Mg₆ZnGa₂ (C2/m, no. 12) by r2SCAN -> unscreened plasma frequency 6.85 eV, RMS Fermi velocity 9.85 ×10⁵ m/s, product of resistivity and mean free path 11.1 ×10⁻¹⁶ Ω m², ħω_p,min 6.43 eV, maximum Drude plasma frequency 7.09 eV, resistivity–mean free path product along the best axis 10.2 ×10⁻¹⁶ Ω m²
La₂RhSn₄ (Amm2, no. 38) by r2SCAN -> NN Rh–Sn separation 2.58 Å, shortest Sn–Sn bond length 2.95 Å, NN La–Sn separation 3.32 Å
Ba4PdAu2 (C2/m) by r2SCAN -> elastic stiffness C11 33.6 GPa, elastic stiffness C12 14.6 GPa, elastic stiffness C13 15.3 GPa, elastic stiffness C22 35.2 GPa, elastic stiffness C23 18.9 GPa, elastic stiffness C33 28.4 GPa
Zr3CuAu2Al3 (P-62m) by r2SCAN -> mean interband ε″ (800–2500 nm) 41
YZn₃N₃ (P6₃/mmc, no. 194) by HSE06 -> calculated electronic band gap 1.85 eV
ordered BaTe₀.₅Se₀.₂₅S₀.₂₅ (P2/m, no. 10) by r²SCAN+rVV10 -> me* 0.42 mₑ
Y₁₂ScC₇ (R3̄, no. 148) by r2SCAN -> elastic stiffness C11 139 GPa, elastic stiffness C12 44.0 GPa, elastic stiffness C13 37.0 GPa, elastic stiffness C33 152 GPa, elastic stiffness C44 49.6 GPa, elastic stiffness C14 -4.6 GPa
Sr₃Pd₂₀Si₆ (Fm3̄m, no. 225) by r2SCAN -> absorptive part of the interband relative permittivity at 0.5 eV 31, absorptive part of the interband relative permittivity at 0.75 eV 31, absorptive part of the interband relative permittivity at 1 eV 31, absorptive part of the interband relative permittivity at 1.25 eV 31, absorptive part of the interband relative permittivity at 1.5 eV 25, absorptive part of the interband relative permittivity at 2 eV 15
Li2GeF6 (P321) by r²SCAN shifted to the HSE06 gap -> ordinary refractive index at 589 nm 1.42, RI at 589 nm (along c) 1.41
ScZrFeIr (F4̄3m, no. 216) by r2SCAN -> position of the reflectivity dip 440 nm, R_min at the reflectivity dip 48 %
La₃CI₅ (P1̄, no. 2) by r²SCAN+rVV10 -> elastic stiffness C44 12.2 GPa, elastic stiffness C55 11.7 GPa, elastic stiffness C66 10.2 GPa, elastic stiffness C14 1.6 GPa, elastic stiffness C15 2.6 GPa, elastic stiffness C16 -0.6 GPa
MgHg₂S₃ (Cmc2₁, no. 36) by r²SCAN+rVV10 -> bulk modulus B0 61 GPa